DFT results

| Formula | System | Theory | Remark | Result |
|---|---|---|---|---|
| bare (111) face of copper | inhibitor layer of benzotriazole (bound by benzotriazole → C6H4N3* + ½ H2), 1.48 nm² surface unit cell | optB88-vdW//r2SCAN+rVV10 | r2SCAN+rVV10 missed its lab check on layers' densities and losses | reaction energy per added molecule (from 4 to 4.7 per nm²) -0.95 eV; reaction energy per added molecule (from 4.7 to 5.4 per nm²) 0.53 eV |
| OH-terminated amorphous SiO2 (4.1 OH nm⁻²) | inhibitor layer of 1,2,4-triazole (bound by triazole + OH* → C2H2N3* + H2O), 1.45 nm² surface unit cell | ωB97M-V//r2SCAN+rVV10 | r2SCAN+rVV10 missed its lab check on layers' densities and losses; one patch of a glass that a learned potential made; the full layer is unfavourable at 200 °C and 100 Pa; the slab has a lower form; this layer may not form | reaction energy per added molecule (from 2.8 to 3.4 per nm²) 0.53 eV; reaction energy per added molecule (from 3.4 to 4.1 per nm²) 1.40 eV |
| (-111) face of bare monoclinic HfO2 | ordered monolayer of the phosphonic acid C6H7O3P (R-PO(OH)2 → RPO3H* + H*, R = phenyl, H* on a surface anion) | BEEF-vdW on rev-vdW-DF2 geometries | not checked against measurements; a small difference, which magnifies errors; at one density or more, a proton has passed between the heads, so the equation gives their average form; at one density or more, protons moved, so the layer isn't quite the equation's product | reaction energy per added molecule (on going from 2.29 to 4.58 per nm², negative if favourable) -0.9 eV |
| OH-terminated amorphous Al2O3 (7.2 OH nm⁻²) | inhibitor layer of pentanenitrile (bound by BuCN + H* → C5H10N*), 1.11 nm² surface unit cell | r2SCAN+rVV10 | this method missed its lab check on layers' densities and losses; one patch of a glass that a learned potential made; sensitive to the site; the slab has a lower form; this layer may not form | reaction energy per added molecule (from 0 to 0.9 per nm²) -1.14 eV; reaction energy per added molecule (from 0.9 to 1.8 per nm²) -1.40 eV; reaction energy per added molecule (from 1.8 to 2.7 per nm²) -0.94 eV; reaction energy per added molecule (from 2.7 to 3.6 per nm²) -1.48 eV; reaction energy per added molecule (from 3.6 to 4.5 per nm²) -0.84 eV; reaction energy per added molecule (from 4.5 to 5.4 per nm²) -0.17 eV |